First-principles data

Ru2P2SeS (P-1), P-1 configuration, 64% heteroatomic pairs by PET-OMAD-S (machine-learned potential) → energy relative to the P-1 order with 36% unlike pairs 2.712 meV/atom